## bare TiN(100), reaction [C4H7O2]* + MoO2Cl2 → Cl* + [C4H7O2]MoO2Cl* at a full inhibitor layer of butanoic acid (bound by nPrCOOH → C4H7O2* + ½ H2; 5.6 per nm²), less one molecule per cell,, 1.78 nm² cell, gas at 10 Pa
transition-state theory on rev-vdW-DF2//r2SCAN+rVV10 results
remark: not checked against measurements; from a constrained structure, not a true saddle; in the adsorbed product the ligand only bridges to the surface; no saddle was found; the adsorbed precursor is ionized, so this holds only at about one per cell; the product can fall back, so it assumes a further step that takes 1 s; with estimated vibrations
log₁₀ of the net reaction rate per surface site (s⁻¹) at 250 °C, side reactions ignored: -1.2
log₁₀ of the net reaction rate per surface site (s⁻¹) at 400 °C, side reactions ignored: -4.3
log₁₀ of the net reaction rate per surface site (s⁻¹) at 550 °C, side reactions ignored: -6.3

## bare W(110), reaction Hf(MeCp)2Me2 → C14H19Hf* + H* (by C-H scission; Hf(MeCp)2Me2 = dimethylbis(methylcyclopentadienyl)hafnium) at a full inhibitor layer of butanethiol (bound by BuSH → C4H9S* + ½ H2; 6.1 per nm²), less one molecule per cell,, 1.48 nm² cell
rev-vdW-DF2//r2SCAN+rVV10 results
remark: not checked against measurements; the reference layer relaxed to a lower form
energy of the transition state with respect to the separated reactants: 2.02 eV
activation barrier from the adsorbed state: 2.60 eV
increase in TS energy caused by the inhibitor, relative to the uninhibited surface, each at its best site: 4.09 eV

## bare Ru(0001), reaction CoCp2 → Co(C5H5)* + C5H5* (CoCp2 = bis(cyclopentadienyl)cobalt) at a full inhibitor layer of acetic acid (bound by AcOH → C2H3O2* + ½ H2; 7.6 per nm²), 1.57 nm² cell, gas at 10 Pa
transition-state theory on rev-vdW-DF2//r2SCAN+rVV10 results
remark: not checked against measurements; an inhibitor lifts off the surface, over an unknown barrier; from a constrained structure, not a true saddle; includes a rearrangement of the surface; the inhibitors move aside, over an unknown barrier; with estimated vibrations
log10 of the rate constant from the adsorbed state in s⁻¹ at 250 °C: -34.5

## amorphous HfO2 with 6.7 OH per 100 Å² of surface, reaction [C7H5O2]* + Hf(NMe2)4 → NMe2* + [C7H5O2]Hf(NMe2)3* (Hf(NMe2)4 = tetrakis(dimethylamido)hafnium) at a full inhibitor layer of benzoic acid (bound by PhCOOH + OH* → C7H5O2* + H2O; 5.0 per nm²), supercell area 1.19 nm², p_gas = 10 Pa
transition-state theory on rev-vdW-DF2//r2SCAN+rVV10 results
remark: not checked against measurements; from a constrained structure, not a true saddle; one patch of a glass that a learned potential made; with estimated vibrations
log10 of the rate constant from the adsorbed state in s⁻¹ at 250 °C: -59.3

## H-terminated Si(110) (one H per top-layer Si atom), reaction Si-H* + Si3H8 → Si-SiH2(SiH3)* + SiH4, 1.25 nm² of surface per supercell
ωB97M-V//r2SCAN+rVV10 with a CCSD(T) cluster correction results
remark: not checked against measurements
reaction energy before product desorption, relative to the separated reactants: -0.56 eV
E(separated products) − E(separated reactants): -0.35 eV
energy required to desorb the gaseous product: 0.21 eV

## methylated amorphous SiO2 (a model of SiOCH), with 2.8 Si-CH3 and 1.4 OH per nm², reaction O-[C3H9Si]* + Si(OH)(OtBu)3 → O-Si(OtBu)3* + [C3H9Si]OH (Si(OH)(OtBu)3 = tris(tert-butoxy)(hydroxy)silane) at a full inhibitor layer of (dimethylamino)trimethylsilane (bound by SiMe3(NMe2) + H* → SiC3H9* + C2H7N; 0.7 per nm²), 1.45 nm² cell
rev-vdW-DF2//r2SCAN+rVV10 results
remark: not checked against measurements; a higher saddle may lie on the way; from a constrained structure, not a true saddle; one patch of a glass that a learned potential made; the slab may have a lower form
energy of the transition state with respect to the separated reactants: 2.49 eV
activation barrier from the adsorbed state: 3.37 eV

## clean Mo(110) surface, reaction C2H5O* → C2H4O + H* at a full inhibitor layer of ethanol (bound by EtOH → C2H5O* + ½ H2; 5.9 per nm²), 1.54 nm² of surface per supercell
r2SCAN+rVV10 results
d_TS(C–H) of the bond cleaved in the reaction: 1.55 Å
lower bound on the imaginary frequency along the reaction coordinate at the transition state: 1006 1/cm

## clean Cu(111) surface, reaction Ir(MeCp)(chd) → Ir(chd)* + MeCp* (Ir(MeCp)(chd) = (1,3-cyclohexadiene)(methylcyclopentadienyl)iridium), 0.88 nm² of surface per supercell
RPBE//r2SCAN+rVV10 results
remark: r2SCAN+rVV10 missed its lab check on barriers
activation barrier from the adsorbed state: 1.61 eV
energy of the transition state with respect to the separated reactants: 2.10 eV

## β-Si3N4(0001) with 6.0 OH and 6.0 NH per nm², carrying the product of O-H* + Ru(PhEt)(Et-chd) → O-Ru(PhEt)(Et-chd·H)*, reaction Ru(PhEt)(Et-chd·H)* + H2 → RuH(PhEt)* + Et-chd·H2, supercell area 1.50 nm², p_gas = 10 Pa
transition-state theory on optB88-vdW//r2SCAN+rVV10 results
remark: not checked against measurements; a lower path may exist; the slab has a lower form
Arrhenius parameter E_a for the rate constant from the adsorbed state at 250 °C: 0.76 eV
log10 of the rate constant from the adsorbed state in s⁻¹ at 250 °C: 3.4
log10 of the reactive uptake coefficient at 250 °C: -9.6

## OH-covered wurtzite CoO(0001) (5.7 bridging OH/nm²) as a model for the native oxide on Co, reaction [C6H5N]H* + MoO2Cl2 → [C6H5N]MoOCl2(OH)* at a full inhibitor layer of aniline (bound by aniline + OH* → C6H6N* + H2O; 3.6 per nm²), 1.40 nm² of surface per supercell
rev-vdW-DF2//r2SCAN+rVV10 results
remark: not checked against measurements; an unconfirmed saddle; its electronic state is in doubt; this method nearly closes the oxide's gap
energy of the transition state with respect to the separated reactants: 0.53 eV
activation barrier from the adsorbed state: 2.40 eV

## dimerized (100) face of Si0.5Ge0.5 (2×1 reconstruction, every dimer atom singly H-terminated), reaction Ge-H* + MoCl5 → Ge-Cl* + MoHCl4, 1.22 nm² of surface per supercell
r2SCAN+rVV10 results
remark: this method missed its lab check on barriers; one random arrangement of the alloy
activation barrier from the adsorbed state: 0.63 eV
energy of the transition state with respect to the separated reactants: -0.20 eV